Simulation summary

* A-La2O3, complex of an O vacancy and a F-on-O substitution, charge -2, spin 3/2, on the O site with 6 La at a mean 2.73 Å and the O site with 4 La at a mean 2.39 Å, about Cs symmetry, nucleus: La with 6 O at 2.40 to 3.05 Å, 3.76 Å from the atom with the most spin: PBEsol on HSE06 geometries (remark: hardly checked against measurements for such a metal; the ground state is unsure; the orbital term is left out, and may be large; the isotropic part lacks core polarization) isotropic hyperfine constant a_iso of ¹³⁹La 34.9 MHz, axial component T of the ¹³⁹La A-tensor (A∥ = a_iso + 2T) -2.51 MHz